Calculated properties

formula  symmetry  case  functional  remark  result
gaseous SnF2 in the saturated vapor over solid Sn2F4  -  molecules joined by long bonds, space group C2/c, 4 formula units per primitive cell  PBE0-D4//rev-vdW-DF2  the same calculation in rev-vdW-DF2 missed its lab check on differences between like compounds; melting and decomposition are ignored  mole fraction (at the temperature where the vapor pressure is 1 Torr) 0.53
amorphous In-Zn oxide (In:Zn = 1:2)  -  O atom (of those within 4 Å) whose 1s level changes most at an O vacancy (charge +2)  HSE06 ΔSCF on r2SCAN geometries  not checked against measurements; a learned potential made the glass; some sites aren't minima in HSE06; some sites include a lasting rearrangement of the glass  scatter (1σ) of the core-level O 1s binding-energy shift (over 8 sites) 0.16 eV
HfRuP  P-62m  -  PBEsol + Boltzmann transport  the same calculation in r2SCAN missed its lab check; the phonons aren't converged; the lattice has imaginary phonons at 295 K in one or more functionals; the mean free path is too short for Boltzmann transport to be reliable  phonon-limited resistivity at 373 K (along a) 498 μΩ cm; phonon-limited resistivity at 373 K (along c) 96.2 μΩ cm; phonon-limited resistivity at 373 K (averaged over directions) 208 μΩ cm
gas-phase DEA channel Zr(NH2)4 + e⁻ → Zr(NH2)3 + NH2⁻  -  -  ωB97M-V//ωB97X-D3(BJ)  not checked against measurements  thermochemical threshold energy at 0 K 3.60 eV